At the PBEsol ΔSCF on r2SCAN geometries level, a pair made of a substitutional Ge impurity at the Al site and a substitutional Si impurity at the Al site in wurtzite aluminium nitride (P63mc) (charge -2, atom: Ge with 3 N at 2.10 to 2.51 Å and 2 Al at 2.68 Å, part of the defect) (remark: such values missed their lab check) shows a Ge 2p BE shift referenced to the germanium-on-aluminum defect with charge +1 of -4.43 eV.

At the GGA-PBEsol level, a pair made of a substitutional O impurity at the Se site and a substitutional P impurity at the Se site in 2H-tungsten(IV) selenide (2H polytype, at the measured lattice, charge 0, C1 symmetry, local vibrational mode: the 3rd highest of 7) shows an ω_harm of 481 cm-1.

At the r2SCAN ΔSCF on r2SCAN+rVV10 geometries level, a C atom (bonded to 2 H, C and Ru, and to W of the surface) of intact adsorbed RuCpEt(CO)2 on bare W(110) surface (surface concentration Γ = 0.88 nm⁻²) (remark: its lab check passed, but had no case like this) shows an EB(C 1s) (EF = 0, calibrated to one experimental line) of 283.99 eV.

According to r²SCAN, a pair made of a substitutional Sn impurity at the Si site and a Na interstitial defect in α-quartz silicon dioxide (P3221) (lowest-energy structure taken separately for each charge) (remark: not checked against measurements) has a minimum eigenvalue of the elastic dipole tensor P(q = +1), electron chemical potential at the VBM (positive for a defect that expands the host) of 0.5 eV, a middle eigenvalue of the elastic dipole tensor, charge state +1, EF at the valence band maximum (positive for lattice expansion) of 6.1 eV and a most positive principal value of the elastic dipole tensor for charge state +1, Fermi level pinned at the VBM (positive for an expansive defect) of 11.9 eV.

At the PBEsol ΔSCF on r2SCAN+rVV10 geometries level, a C atom (bonded to O and 2 C, and to Si of the surface) of intact adsorbed acetylacetone (enol) on unpassivated Si(111) surface in the 2×2 adatom–rest-atom structure (surface concentration Γ = 0.65 nm⁻²) (remark: the real surface's full reconstruction is left out; at best metastable, as a reacted form is lower) shows a BE(C 1s) relative to E_vac of the surface prior to adsorption (single-line experimental calibration) of 290.70 eV.

At the r2SCAN+rVV10//rev-vdW-DF2 level, the reaction NiCp(NO)* → Ni(Cp)* + NO* on Ni-terminated δ-Ni2Si(100) (axes b < a < c) (remark: the same calculation in rev-vdW-DF2 missed its lab check; an adsorbate's ring lies on the surface, and has nearly left its metal) shows an activation energy from the adsorbed reactant of 0.67 eV.

According to r2SCAN with semicore states, an O atom (bonded to 2 In, 1 Ga and 2 Zn at 1.89 to 2.50 Å) in In-Ga-Zn oxide (amorphous, 2:1:3 metal atomic ratio) (melt-quench model no. 5, without defects) (remark: such values missed their lab check; a learned potential made the glass) has an electric quadrupole coupling constant C_Q of the O-17 nucleus of 0.90 MHz.

At the r2SCAN ΔSCF on r2SCAN+rVV10 geometries level, a surface Zr atom (bonded to 6 O, and to Cl of the adsorbate; 1.1 Å below the adsorbate-free surface's top heavy atom) beside reacted SiMe3Cl (split into C3H9Si (on O) and Cl (on Zr)) on bare monoclinic ZrO2(001) (coverage 0.93 per nm²) (remark: its lab check passed, but had no case like this; the surface is metastable, as it has a lower form; other products may be lower; less sure for a transition metal in a compound) shows a Zr 3d5/2 binding energy shift relative to the substrate peak of -0.13 eV, an initial-state contribution to the substrate-referenced zirconium 3d5/2 binding-energy shift of -0.19 eV and a final-state (screening) contribution to the Zr 3d5/2 binding energy shift from the substrate line of 0.06 eV.

At the ωB97M-V/SMD//B3LYP-D4 level, the aqueous cleavage of the Al-N bond of Al(NH2)2(NH3)-NHAl(NH2)2(NH3) (a cluster model of AlN) by F⁻ (3 further explicit waters, etchant at 1 mol/L, a path on which the metal first binds the new group) (remark: this method missed its lab check; the change with temperature is unreliable; the metal has fewer neighbors than in many solids, so may react far more easily than its film; the metal may hold too few waters; ωB97M-V's barriers on metals are below measured ones; forms with a further bridge, which can be much lower, were left out) shows a Gibbs energy of activation at 80 °C taken as the largest increase from the reactants or any preceding minimum of 62.6 kJ/mol and a log10 of the Eyring rate constant per bond (s⁻¹) at 80 °C and 1 M etchant of 3.6.

At the r²SCAN level, an added bromine atom in amorphous WSi2 (in one cell, at the highest saddle of the easiest endless path, with nearby atoms Si 2.40, W 2.48, Si 2.50, Si 2.57, Si 2.72 Å away) (remark: a learned potential made the glass; no mode is imaginary here, as the unstable one also moves the host) shows a lowest of the three Br vibrational frequencies with host atoms fixed of 123 cm-1, a second-highest of the three vibrational frequencies of Br in the frozen host of 181 cm-1 and an ω_max of the three Br vibrational modes in the frozen-host approximation of 232 cm-1.

According to RPBE, Cu (fcc) sigma-9 (114)[1-10] symmetric tilt boundary containing Ta (one impurity atom per 1.08 nm²) (remark: only its sign in r2SCAN was checked against measurements) has a change in Griffith work of interfacial separation per solute atom (Rice-Wang, negative if embrittling), solute at the energetically preferred site on either fracture surface of 0.32 eV.

According to HSE06 on r2SCAN geometries, a Zn atom (bonded to 4 O; 3.72 Å from the defect) at an O vacancy (charge 0; the missing O was bonded to 2 In and 2 Zn; nearest metals In at 1.6 Å, In at 1.9 Å, Zn at 2.3 Å, Zn at 2.7 Å and Zn at 2.9 Å) in In-Ga-Zn oxide (amorphous, 5:1:6 metal atomic ratio) (remark: such values missed their lab check; a learned potential made the glass) has a ⁶⁷Zn quadrupole coupling C_Q (eQV_zz/h) of -19.5 MHz.

According to HSE06 (relaxed in HSE06), O interstitial in amorphous In-Zn-O (In:Zn = 1:3) (at a site where it rests at charge 0 as a peroxide ion, with O bonded to Zn at 2.01 Å, Zn at 2.09 Å, In at 2.21 Å, and O bonded to Zn at 1.97 Å, In at 2.15 Å, Fermi level at the conduction band minimum, against ½O2) (remark: a learned potential made the glass; not checked against measurements, and a related check on crystals missed; one site in one model) has a formation energy of the defect in the 0 charge state of 0.72 eV, a formation energy of the defect in the -1 charge state of 0.74 eV and a formation energy of the defect in the -2 charge state of -0.22 eV.

According to r2SCAN+rVV10, the removal of one surface atom as H2O(g) on initially bare bixbyite In2O3(111), after adsorbing 5.1 HBr per nm² (1.78 nm² cell) (remark: not checked against measurements; a rebuilt layer, which a real surface needn't reach; an upper bound) has an E_removal (easiest site found, any ligands from the surface) of 1.47 eV.

According to r2SCAN+rVV10, Mg-doped, O-deficient Pca2_1 ZrO2 with Mg on 3.12% of cation sites and O vacancies on 1.56% (charge-compensating) plus 3.12% (uncompensated) of the O sites (at zero stress, single quasirandom Zr31MgO61 supercell without domain walls, tensor axes: 1 long axis, 3 along P (P = 0 in fluorite)) (remark: not checked against measurements) has an elastic stiffness C11 of 338 GPa, an elastic stiffness C22 of 368 GPa, an elastic stiffness C33 of 360 GPa, an elastic stiffness C23 of 122 GPa, an elastic stiffness C13 of 106 GPa and an elastic stiffness C12 of 134 GPa.

At the r2SCAN-D4/SMD//B3LYP-D4 level, Si–H bond cleavage by H2O in the SiH(GeH3)(OH)–H cluster model of SiGe in aqueous solution (in neat water with 3 additional explicit waters, associative route) (remark: this method missed its lab check; the change with temperature is unreliable) shows a base-10 logarithm of the per-bond Eyring rate (s⁻¹) in neat water at 80 °C of -0.3 and a base-10 logarithm of the per-bond Eyring rate (s⁻¹) in neat water at 160 °C of 0.5.